First-principles data

Formula  Symmetry  Case  Method  Remark  Result
TiPd2  I4/mmm, No. 139  W atom occupying a Pd lattice site (WPd), sublattice concentration 1/18  GGA-PBEsol  -  substitution energy E_sub 2.26 eV
Cu2STe  I-42d  -  LDA  -  ΔEf -0.01 eV per atom
T′-phase La2CuO4  -  Br atom occupying an O lattice site (BrO) (6-fold site), sublattice concentration 1/20  r²SCAN  -  substitution energy E_sub 2.30 eV
ZrSe2Br2  C2/m, No. 12  Hf atom occupying a Zr lattice site (HfZr), sublattice concentration 1/10  HSE06+D3  -  lattice constant a 6.777 Å; b 12.41 Å; cell length c 7.222 Å; average nearest-neighbor distance at the 8-coordinate dopant site 2.732 Å; change in cell volume per atom -0.160 %
Rh5Pt7  C2/m, No. 12  Ir atom occupying a Pt lattice site (IrPt) (next to 6 Pt and 6 Rh), sublattice concentration 1/21  GGA-PBEsol  -  N(E) within ~0.4 eV of EF 1.537 states/eV per atom
Co5Ga4Al  P4/mmm  (110) surface, 8.0 Å film  LDA  doubtful: it includes the strain energy of another functional's geometry  surface energy per unit area 2.14 J/m2
Au2Ag3  Immm, No. 71  -  r²SCAN  -  volume 17.4 Å^3/atom
MgLa2Sn9  P4/mmm, No. 123  neutral Mg on the La site (MgLa), 24-atom cell, chemical potentials of the pure elements  HSE06  doubtful: it includes the strain energy of another functional's geometry  formation energy E_f 2.47 eV
NiAuIn4 (101)  P4/mmm, No. 123  11.0 Å thick  HSE12  doubtful: it includes the strain energy of another functional's geometry  surface energy per unit area 0.88 J/m2
NbMoSn2S8  Pmm2, No. 25  neutral Nb on the Sn site (NbSn) (site 2 of 2), 24 atoms per supercell  HSE06  -  N(E) within ~0.4 eV of EF 0.278 states/eV per atom
FeSO4 (100)  Pmn21, No. 31  8.9 Å thick  HSE06  not the ground state  ⟨dNN⟩ 1.566 Å; z_max − z_min of the slab's atomic positions 8.236 Å; shortest interatomic distance 1.446 Å
SiP  -  neutral vacancy on the Si sublattice (VSi) in a sheet, supercell size: 64 atoms, chemical potential limit: P-rich  GGA-PBEsol  -  formation energy E_f 2.53 eV
ZnTe  R-3m, No. 166  free-standing 2D crystal, number of layers: 3  PBEsol+D3(BJ)  -  me* 0.09 m₀
TaCrGaC (11-20)  P-3m1, No. 164  6.0 Å thick  r²SCAN  -  surface energy per unit area 2.20 J/m2
K2SiAsP  Ima2, No. 46  -  GGA-PBEsol  -  volume 27.7 Å^3/atom
Ti9GeTe17  R3m, No. 160  -  r²SCAN+rVV10  -  N(E) within ~0.4 eV of EF 0.437 states/eV per atom
Zr6NbBi  Amm2, No. 38  -  vdW-DF3-opt2  -  calculated electronic band gap 0.00 eV
In4PAs2Sb  I-42m, No. 121  -  MS-B86bl  doubtful: it includes the strain energy of another functional's geometry  ΔEf -0.18 eV per atom
AgGaSe2  P-4m2, No. 115  Cd atom occupying a Ga lattice site (CdGa), sublattice concentration 1/8  r²SCAN  -  lattice constant a 3.989 Å; cell length c 6.314 Å; average nearest-neighbor distance at the 4-coordinate dopant site 2.650 Å; change in cell volume per atom 1.282 %
Au3Cu4  Fmmm, No. 69  -  r²SCAN+SOC  -  calculated electronic band gap 0.00 eV
MgCd3Te4  P-43m  S substituting for Te, 1 in 16  BLYP  doubtful: it includes the strain energy of another functional's geometry  substitution energy E_sub -0.27 eV
Rb2Cd2OSeS  P-1, No. 2  -  r²SCAN  -  hole effective mass mh* harmonically averaged over directions 0.770 m₀; mixing energy relative to Rb2Cd2OSe2 and Rb2Cd2OS2 in the C2/m structure 2.093 meV/atom
LiTl2GaF6  P-3m1, No. 164  -  r²SCAN  -  calculated width of the largest electronic gap close to EF 5.322 eV; calculated energy separation between the highest filled and lowest empty states 5.322 eV
RuPt7Al8  Pm-3m, No. 221  -  LDA  doubtful  N(E) within ~0.4 eV of EF 0.398 states/eV per atom
Sr3ZnTaNbO9  P3m1, No. 156  -  SCAN+rVV10  doubtful  hole effective mass mh* harmonically averaged over directions 0.751 m₀
VIrCuGa (110)  F-43m, No. 216  10.5 Å thick  GGA-PBEsol  -  N(E) within ~0.2 eV of EF 0.608 states/eV per atom; spin polarization near the Fermi level -2.48 %; highest spin magnetic moment among all atomic sites 1.238 Bohr magnetons
orthorhombic perovskite LuCoO3 (100)  -  10.8 Å thick  TM  -  electron affinity χ 4.67 eV
Sr2AlNbO6  Fm-3m  Re substituting for Nb, 1 in 4  MACE-MPA-0+D3(BJ) (machine-learned potential)  -  substitution energy E_sub 4.55 eV
MgRhPdGa  F-43m, No. 216  neutral vacancy on the Mg sublattice (VMg), 32 atoms per supercell  r²SCAN  -  average outward movement of the atoms coordinating the defect site -0.047 Å; maximum host-atom displacement Δr_max 0.056 Å
LiSrBi  Pnma  (100) surface, 12.1 Å film  HSEsol  doubtful: it includes the strain energy of another functional's geometry  surface energy per unit area 0.83 J/m2
SrAuP  P-6m2, No. 187  -  GGA-PBEsol  -  ΔEf -0.93 eV per atom
Hf4TeSe3H4I4  R3m  -  LDA  doubtful: it includes the strain energy of another functional's geometry  mixing energy relative to HfTeHI and HfSeHI in the R3m structure 2.681 meV/atom